{"formula": "CdSnGe₂As₄", "sg": "I-4", "xc": "HSE06", "remark": "doubtful: the cell and its end members may not have kept one structure", "alloy formation enthalpy from the I-42d parent compounds CdGeAs₂ and SnGeAs₂ [meV atom⁻¹]": 42.80}